We ran PBEsol on HSE06 geometries on a complex of Hf substituting for Al and Hf substituting for Al (Hf_Al–Hf_Al) in wurtzite AlN (charge -1, spin 1/2, about Cs symmetry, nucleus: Al with 4 N at 1.86 to 1.90 Å, 3.3 Å from the atom with the most spin, mean of 2 alike) and found that its quadrupole coupling eQVzz/h of ²⁷Al is 2.11 MHz and its net spin on the atom (in its Voronoi cell) is 0.008 electrons. We ran r²SCAN on HSE06 geometries on a complex of a H interstitial and Al substituting for Si (H_i–Al_Si) in hafnon (HfSiO4) (charge -1, spin 1/2, about C1 symmetry, nucleus: Al with 4 O at 1.73 to 1.75 Å and 1 H at 1.93 Å, part of the defect, 1.93 Å from the atom with the most spin) (remark: this charge is never the stable one) and found that its quadrupole coupling eQVzz/h of ²⁷Al is -8.57 MHz and its net spin on the atom (in its Voronoi cell) is 0.002 electrons.